First-principles data

cubic BiBaO3 (Fm-3m, no. 225) by vdW-DF2 (remark: doubtful) → heat of formation -2.0 eV per atom
Sn8NiRu (I-4c2, no. 120) by SevenNet-0 (machine-learned potential) → heat of formation -0.1 eV per atom
Ir2GeSi (P4/mmm, no. 123) by PBEsol → heat of formation -0.3 eV per atom
Ga2Zn3Ag3 (Pmm2, no. 25) by r2SCAN → heat of formation 0.0 eV per atom
Ge2Y2Te5 (P-3m1) by SCAN (remark: doubtful: it includes the strain energy of another functional's geometry) → heat of formation -0.8 eV per atom
ScNbCo2Sn2 (R3m) by PBEsol → heat of formation -0.3 eV per atom
AlInO3 (R3, no. 146) by MACE-MPA-0 (machine-learned potential) → heat of formation -2.3 eV per atom
FeTbEr2 (Pnma, no. 62) by PBE → heat of formation 0.0 eV per atom
Zn3Eu (Fm-3m, no. 225) by PBEsol → heat of formation -0.2 eV per atom
TiNb2TaC4 (P2/m) by PBE → heat of formation -0.7 eV per atom
In4P2AsSb (R3m, no. 160) by LDA → heat of formation -0.2 eV per atom
Tl2FBr (P4/mmm, no. 123) by PET-MAD-S 1.6 (machine-learned potential) → heat of formation -1.3 eV per atom
TeSe3 (Fmmm, no. 69) by MACE-MPA-0 (machine-learned potential) → heat of formation 0.1 eV per atom
Ca2TiNbSe6 (P-3m1) by PET-OMAD-S (machine-learned potential) → heat of formation -1.2 eV per atom
MoThB4 (Cmmm, no. 65) by SevenNet-0 (machine-learned potential) → heat of formation -0.6 eV per atom
PdCo3 (C2/m, no. 12) by MACE-MPA-0 (machine-learned potential) → heat of formation 0.1 eV per atom